BaCdS2O8 (R-3), on the lattice of BaMgS2O8 by DFT-HSE06 → calculated min. direct gap 7.037 eV